Simulation summary

crystal  symmetry  case  theory  E_f [eV/atom]
Sc6Zr3Ru4Cd2Zn3  P-3m1  -  r2SCAN+rVV10  -0.50
Zn2GaSbSe2  P-3m1  -  r2SCAN+D4  -0.41
NbSn2Bi  Pbcm  -  r2SCAN+rVV10  -0.04
Y3Rh2Ge  Cmcm  -  DFT-r2SCAN  -0.87
ZnHfN  P3  -  DFT-r2SCAN  -1.20
B21C2  C2/m  -  DFT-r2SCAN  -0.06
In3Ti2N5  I4/mmm  -  DFT-r2SCAN  -0.48
NbVSe6  P21/m  -  r2SCAN+D4  -0.68
TlSn2Sb  Pmmn  -  r2SCAN+rVV10  0.08
Na3CoO(CO3)2  P1  -  r2SCAN+U  -1.65
ZrVO3  Pna21  -  r2SCAN+U  -3.09
Y2MoO5(O2)  P-1  -  r2SCAN+rVV10  -2.78
Cu2SnPS4F  P21/c  -  r2SCAN+rVV10  -0.69
Mn2IrPd4Zn5  P4/mmm  -  DFT-r2SCAN  -0.50
Ti3S4F  P1  -  r2SCAN+rVV10  -1.97
Tl2MoSe4  Pnma  -  DFT-r2SCAN  -0.48
Co2PdZn2  P4/mmm  -  DFT-r2SCAN  -0.22
Na4Nd3Bi3O10  P-1  non-spin-polarized  r2SCAN+rVV10  -2.21
HfNb2O5  Immm  -  DFT-r2SCAN  -2.71
KAlBi  P4/nmm  -  DFT-r2SCAN  -0.21
ZnZrN2  R-3m  -  r2SCANh  -1.05
ZrTa2O7  Ima2  -  r2SCAN+rVV10  -3.29
Mn5Si3C  P63/mcm  -  DFT-r2SCAN  -0.25
Mn4Al2B4PoO12  I-42m  -  r2SCAN+U  -2.48
IrOs2O6  P42/mnm  -  DFT-PBEsol  -0.97
MgZn2GaN3  P63mc  -  DFT-r2SCAN  -0.40
AuScTe3  P-1  -  r2SCAN+rVV10  -0.65
Ca4Y4Mn2Fe3Zr3O24  Cc  -  DFT-r2SCAN  -3.08
CuInAlTe4  C2221  -  r2SCAN+rVV10  -0.36
MgMoF8  P-3  -  HSE06+D3  -2.81
SnMo3SiN5  P-1  -  r2SCAN+rVV10  -0.70
CuTi2SbO6  P-3  -  r2SCAN+rVV10  -2.40